First-principles data

## Mg5HgO6 [P2/m]
mTASK results
hole mass (harmonic mean over directions): 1.219 m_e

## HgZn3TeSe3 [#6]
r2SCAN meta-GGA results
remark: doubtful
hole mass (harmonic mean over directions): 0.214 m_e